Computed values

Ga substituting for Sn (site 1 of 2) in Sn2PtS3Se3 [P3m1] (12.5% Ga) was studied in vdW-DF (remark: doubtful: the moment doesn't fit the electron count, so bands are partly filled on this k-mesh), where its computed E_LUMO − E_HOMO equals 0.000 eV.

A sheet of Ga6Te4SeS was studied in GGA-PBEsol (remark: doubtful), where its ionization energy equals 5.29 eV.